r2SCAN meta-GGA predicts that Mo-site W (8-fold site) in Ru7Mo3Nb4 [P2/m] (1 in 6) has a lattice parameter a of 6.845 Å, a unit cell dimension b of 2.991 Å, a lattice constant c of 10.77 Å, a ⟨dNN⟩ (dopant site, 8-fold coordination) of 2.601 Å and a ΔV_atom/V_atom of 0.034 %.
r2SCAN meta-GGA gives Fe5Ti4Zr [P4/mmm] a lattice parameter a of 2.981 Å and a lattice constant c of 14.95 Å.
In the lab, ScSe (Fm-3m) shows a = 5.398 Å (NaCl type, 298 K). r2SCAN meta-GGA gives rock-salt scandium monoselenide [Fm-3m] a lattice parameter a of 5.461 Å, a ρ of 5.054 g/cm³, a mean nearest-neighbor separation of 2.731 Å and a shortest nearest-neighbor distance of 2.731 Å.
r2SCAN meta-GGA gives Li substituting for Ga in B2 CoGa [Pm-3m] (1 in 16) a lattice parameter a of 2.838 Å, a ⟨dNN⟩ (dopant site, 8-fold coordination) of 2.494 Å and a ΔV_atom/V_atom of -0.594 %.